DFT results

DD-RSH-CAM gives germanium replacing aluminum (Ge(Al)) in Ga7AlAs8 (No. 216) (alloy with ordered site occupancies) a nearest-neighbour Ge–As distance, charge state 0 of 2.48 Å and a Ge off-site displacement, q = 0 of 0.06 Å.